Simulation summary

We ran r2SCAN on PbMnPaO6 (space group C2) and found that its magnitude of the Mn spin magnetic moment with spin-orbit coupling is 3.26 Bohr magnetons.